DFT results

r2SCAN+SOC run on RhPtCu2 [R3m, rhombohedral] finished: density of states within about 0.2 eV of the Fermi level = 1.051 states/eV per atom, mean Fermi velocity = 2.917 10⁵ m/s
hybrid DFT (HSE06) run on potassium hydrosulfide [R3m, rhombohedral], (11-20) face, 9.8 Å thick film finished: ionization potential = 5.56 eV
DFT (r2SCAN) run on NaAlSe2 [C2/m, monoclinic], (001) face, 11.3 Å thick film finished: surface energy = 0.48 J/m2
DFT (r2SCAN) run on Mo3Ir [Pm-3n], Rh substituting for Ir, 1 in 8 finished: substitution energy = 0.42 eV